vdW-DF-cx predicts that GaB2AlN3As (Pm) (remark: doubtful: it includes the strain energy of another functional's geometry) has a mixing energy relative to Ga3AlN3As and B3AlN3As in the Pm structure of 89.26 meV per atom.